Simulation summary

TiCrN2 (P4/mmm), (110) surface, 4.2 Å film by r2SCAN meta-GGA -> net magnetic moment μ 0.76 μB/atom
Co3Mo (Pm-3m, #221) by DFT (PBE) -> net magnetic moment μ 0.18 μB/atom
MnCdV2O7 (C2) by HSE06 hybrid DFT (remark: not the ground state) -> net magnetic moment μ 0.45 μB/atom
Cu5Co (P2/m, #10) by RPBE -> net magnetic moment μ 0.23 μB/atom
monoclinic CrCl3, 2D form, 1 ML by HSE06 hybrid DFT -> net magnetic moment μ 0.75 μB/atom
NiMnCoCu (P4mm, #99) by DFT (PBEsol) -> net magnetic moment μ 0.93 μB/atom
Ag2ReCl6 (R-3, #148), 2D form, 1 ML by HSE06@PBE -> net magnetic moment μ 0.33 μB/atom
Mn2SrP2 (11-20) (P-3m1, #164), 5.7 Å thick film by DFT (PBEsol) -> net magnetic moment μ 0.96 μB/atom
B2 FeCo (110) (Pm-3m, #221), 5.9 Å thick film by DFT (PBEsol) -> net magnetic moment μ 2.22 μB/atom
VNbS4 (Pm), sheet, 2 layers by DFT-LDA -> net magnetic moment μ 0.12 μB/atom
W2CuLi2O8 (P-1, #2) by PW91 -> net magnetic moment μ 0.08 μB/atom
L12 Fe3Ge by DFT-LDA -> net magnetic moment μ 1.62 μB/atom; vs observed: saturation moment per atom = 1.65 μB (cubic)